DFT results

compound, space group, theory, remark, formation energy per atom [eV per atom]
NbAl5, "Amm2, #38", PET-OMAD-S (machine-learned potential), -, -0.13
BaInP, P3m1, RPA@r2SCAN, -, -0.78
TiIrRhIn, "I-4m2, #119", LDA, -, -0.65
LaCeIr2Ga6, "Amm2, #38", HSE06, doubtful: it includes the strain energy of another functional's geometry, -0.73
Hf2B, "R-3m, #166", PET-OMAD-S (machine-learned potential), -, -0.52
TiAg2, "P4/nmm, #129", HSE06, doubtful: it includes the strain energy of another functional's geometry, -0.02
La3Sn2Ga, "P-3m1, #164", r²SCAN, -, -0.70
Ta4Nb2C3, P31m, TM, -, -0.66
Be2CuScTe4, "I-42m, #121", SCAN, doubtful: it includes the strain energy of another functional's geometry, -0.53
CaGa2Se4, P-42m, HSE06, -, -1.04
Ba4P2IBr, "P2/m, #10", PET-MAD-S 1.6 (machine-learned potential), -, -1.86
PtGeSi, "F-43m, #216", r²SCAN, -, 0.04
CaMgAg4, F-43m, r²SCAN, -, -0.20
V2CrS6, "P-31m, #162", r2SCAN+rVV10, -, -1.02
BiSc2AlN4, "Pmmm, #47", PBEsol, -, -0.98
SrPbSn2O6, "R3, #146", r²SCAN, -, -2.00
Ga3Al2P3Sb2, "R3m, #160", PBEsol, -, -0.25
Ba2Au2Zn, "Immm, #71", PET-OMat-S (machine-learned potential), -, -0.56
MgZnS2, "I-42d, #122", mBEEF, -, -1.26
HfTaMoRu, P4mm, LDA, doubtful: it includes the strain energy of another functional's geometry, -0.38
Fe2CoPt3, "P2/m, #10", PBEsol, -, -0.16
Cs3RbNa2P2, "P3m1, #156", LDA, doubtful: it includes the strain energy of another functional's geometry, -0.30
TiSnS3Se, "Pm, #6", MS0, doubtful: it includes the strain energy of another functional's geometry, -0.82
SbNTe, "P2_1/c, #14", PBEsol+D3(BJ), doubtful: it includes the strain energy of another functional's geometry, 0.17